Computed values

DFT (LDA) run on V4I3Br5 (space group Cm) (remark: not the ground state; doubtful: it includes the strain energy of another functional's geometry) finished: mixing energy relative to VI₂ and VBr₂ in the P3̄m1 structure = 13.16 meV per atom
HSE06+D3(BJ) run on V₄I₅Br₃ (space group Cm) (remark: not the ground state; doubtful: it includes the strain energy of another functional's geometry) finished: mixing energy relative to VI₂ and VBr₂ in the P3̄m1 structure = 14.46 meV per atom